Calculated properties

With r2SCAN meta-GGA, we obtain for a neutral vacancy on the N sublattice in Sc3Al3N2O6 [#12] (28 atoms per supercell, pure elements as reference) a ΔEf of 4.74 eV.
Calculations on a neutral Co vacancy in CoCuSn2 [P-6m2] (32-atom cell, from the pure elements) with DFT-LDA (remark: doubtful: it includes the strain energy of another functional's geometry) yield a ΔEf of 0.48 eV.
Calculations on a neutral vacancy on the In sublattice in PdAu2In [#123] (32 atoms per supercell, pure elements as reference) with HSE06 hybrid DFT (remark: doubtful: it includes the strain energy of another functional's geometry) yield a ΔEf of 1.25 eV.
With SCAN+rVV10, we obtain for a neutral C interstitial in Ca9Bi3N2 [#164] (28 atoms per supercell, pure elements as reference) (remark: doubtful: it includes the strain energy of another functional's geometry) a ΔEf of -0.69 eV.
With rVV10, we obtain for a neutral vacancy on the Te sublattice (site 5 of 5) in Ge3Sb2SeTe5 [#8] (33 atoms per supercell, pure elements as reference) a ΔEf of 1.97 eV.
Calculations on a neutral Ni vacancy (next to 6 Fe, 2 Mn, 3 Ni and 1 Pd) in Mn2Fe4PdNi5 [P2/m] (24-atom cell, from the pure elements) with optPBE-vdW (remark: doubtful: it includes the strain energy of another functional's geometry) yield a ΔEf of 1.77 eV.
Calculations on a neutral Rh-on-Sb antisite (4-fold site) in Sr2Rh4GeSb3 [#115] (30 atoms per supercell, pure elements as reference) with PET-OMAD-S (machine-learned potential) yield a ΔEf of 1.12 eV.
Calculations on a neutral native Se interstitial in HfTaTi2Se8 [#8] (36 atoms per supercell, pure elements as reference) with r2SCAN+D3(BJ) yield a ΔEf of 2.25 eV.
With BLYP+D3(BJ), we obtain for a neutral Li interstitial in SnGeSiO6 [P312] (27-atom cell, from the pure elements) (remark: doubtful: it includes the strain energy of another functional's geometry) a ΔEf of -0.94 eV.
With PET-OMAD-S (machine-learned potential), we obtain for a neutral vacancy on the Ti sublattice (site 2 of 2) in Ti4C2AsP [#187] (32 atoms per supercell, pure elements as reference) a ΔEf of 5.16 eV.
Calculations on a neutral V-on-Zn antisite in ZnVAlO4 [Imma] (28-atom cell, from the pure elements) with AM05 (remark: doubtful: it includes the strain energy of another functional's geometry) yield a ΔEf of 0.09 eV.
With GGA-PBEsol, we obtain for a neutral vacancy on the Fe sublattice in Sc2FeAu [#123] (32 atoms per supercell, pure elements as reference) a ΔEf of 0.74 eV.
With TM, we obtain for a neutral vacancy on the Al sublattice (next to 9 Al and 3 Ti) in titanium trialuminide (TiAl3) [#166] (36-site supercell, μ_Ti at the Ti-rich limit) (remark: doubtful: it includes the strain energy of another functional's geometry) a ΔEf of 2.01 eV.
Calculations on a neutral In-on-Ba antisite (site 2 of 2) in Ba3In2WO9 [P-3m1] (45-atom cell, from the pure elements) with r2SCAN meta-GGA yield a ΔEf of 5.06 eV.
Calculations on a neutral Ir-on-Co antisite (site 3 of 5) in IrCo14Pt [#123] (32 atoms per supercell, pure elements as reference) with GGA-PBEsol yield a ΔEf of 0.37 eV.
With MS-PBEl, we obtain for a neutral Cu vacancy in Zr3PtCu2Al3 [P31m] (27-atom cell, from the pure elements) (remark: doubtful: it includes the strain energy of another functional's geometry) a ΔEf of 2.19 eV.